crystal	space group	case	method	remark	result
4H-SiC	P63mc	Si on C's site next to interstitial C	r2SCAN meta-GGA	-	pair binding energy (isolated defects minus complex) for Si_C⁰ + Cᵢ⁰ → (Si_C–Cᵢ)⁰ 1.18 eV
monoclinic ZrO₂	P2₁/c	Ta_Zr–Si_Zr pair	HSE06 hybrid DFT	some electrons of Si_Zr–Ta_Zr(-2) may be the host's own; some electrons of Si_Zr(-2) may be the host's own	pair binding energy (isolated defects minus complex) for Fermi level at the conduction band minimum 0.11 eV
ordered Hf₀.₅Zr₀.₅O₂	Pc	Si_Hf–Ga_Hf pair, ordered alloy structure	r2SCAN meta-GGA	some electrons of Ga_Hf–Si_Hf(-3) may be the host's own; some electrons of Si_Hf(-2) may be the host's own	pair binding energy (isolated defects minus complex) for Ga_Hf⁻ + Si_Hf²⁻ → (Ga_Hf–Si_Hf)³⁻ 0.20 eV
monoclinic HfO₂	-	Ta_Hf–Ca_Hf pair	PBE0	the host may rearrange around Ca_Hf–Ta_Hf(+1); the host may rearrange around Ca_Hf(0)	pair binding energy (isolated defects minus complex) for Ca_Hf⁰ + Ta_Hf⁺ → (Ca_Hf–Ta_Hf)⁺ 0.13 eV
rutile SnO₂	-	Zn_Sn–Zn_Sn pair	HSE06 hybrid DFT	the host may rearrange around Zn_Sn–Zn_Sn(-1)	pair binding energy (isolated defects minus complex) for Zn_Sn⁻ + Zn_Sn⁰ → (Zn_Sn–Zn_Sn)⁻ 1.68 eV
β-Si3N4	P63/m	P on Si's site next to interstitial H	PBE0	-	pair binding energy (isolated defects minus complex) for P_Si⁺ + Hᵢ⁺ → (P_Si–Hᵢ)²⁺ -0.63 eV; pair binding energy (isolated defects minus complex) for P_Si⁺ + Hᵢ⁻ → (P_Si–Hᵢ)⁰ 1.44 eV; pair binding energy (isolated defects minus complex) for P_Si⁻ + Hᵢ⁻ → (P_Si–Hᵢ)²⁻ 0.84 eV
zircon-type HfSiO₄	-	Vac_Si–P_Si pair	PBE0	P_Si–v_Si(+1) can rearrange into a lower defect; P_Si–v_Si can rearrange into a lower defect; v_Si(0) can rearrange into a lower defect; v_Si can rearrange into a lower defect	pair binding energy (isolated defects minus complex) for P_Si⁺ + Vac_Si⁰ → (P_Si–Vac_Si)⁺ 0.11 eV
bixbyite In2O3	Ia-3	Ga on In's site next to interstitial H	PBE0	-	pair binding energy (isolated defects minus complex) for Ga_In⁰ + Hᵢ⁺ → (Ga_In–Hᵢ)⁺ 0.24 eV